* LiAlO₂(001) surface (P4₁2₁2), film thickness 6.3 Å: MACE-MPA-0 (machine-learned potential) surface energy per unit area 1.51 J/m2
* zincblende AlP(110) surface, film thickness 7.7 Å: HSE06 electron affinity χ 4.22 eV
* Pb₂ZrTiO₆ (P4mm), N substitutional on O (N_O) (next to 1 Ti and 1 Zr), N doping level: 8.33%: WC theoretical largest eigenvalue gap in the neighborhood of the Fermi level 1.156 eV, theoretical energy gap between occupied and unoccupied states 0.000 eV
* Heusler Co₂FeSi, Ru substitutional on Fe (Ru_Fe), 1 in every 8 substituted: MACE-MPA-0 (machine-learned potential) ΔE_sub 1.60 eV
* PtNi₃GeSi₃ (Pm): WC (remark: doubtful: it includes the strain energy of another functional's geometry) ΔEf -0.53 eV per atom
* MgMnGe(001) surface (P4/nmm), film thickness 12.9 Å: PBEsol work function 3.57 eV
* PtS₂, neutral antisite S on the Pt sublattice (S_Pt) in a sheet, supercell of 36 atoms: LAK electron affinity χ 4.72 eV
* NaTl (Pm-3m), (110) surface, 16.3 Å film: PBE work function 2.87 eV